1. a-InGaZnO4 (cooling rate 3 K/ps), O atom (bonded to 1 In, 1 Ga and 2 Zn; 3.07 Å from the defect) at an O vacancy (charge +2; the missing O was bonded to 1 In, 1 Ga and 2 Zn; nearest metals Zn at 2.1 Å, Zn at 2.3 Å, In at 2.5 Å, Zn at 3.0 Å and Ga at 3.1 Å): DFT (r2SCAN) (remark: not checked against measurements; a learned potential made the glass; includes a lasting rearrangement of the glass; without the cell's charged background, about 0.2 eV higher per unit of positive charge; with the core hole its sign may differ) O 1s binding energy shift without final-state effects, relative to the O average in the defect-free film 0.39 eV, O 1s binding energy shift without final-state effects, relative to the same atom in the absence of the defect 0.04 eV
2. amorphous 3:1:2 indium-gallium-zinc oxide, Zn atom (bonded to 5 O at 1.99 to 2.12 Å), pristine structure from quench run 6: HSE06 on r²SCAN geometries (remark: such values missed their lab check; a learned potential made the glass) C_Q(⁶⁷Zn) 13.8 MHz